DFT results

Compound; System; Method; Remark; Standard potential E° vs. SHE [V]
aqueous redox couple [Cu(C6H5O)(H2O)5]⁺/[Cu(C6H5O)(H2O)], written as [Cu(C6H5O)(H2O)5]⁺ + e⁻ ⇌ [Cu(C6H5O)(H2O)] + 4 H2O; ligand, in any protonation state: phenolate; ωB97M-V/SMD//B3LYP-D4 with no outer waters and a literature proton hydration energy; "this method missed its lab check; the method's mean absolute error on like measurements is 0.49 V"; 0.65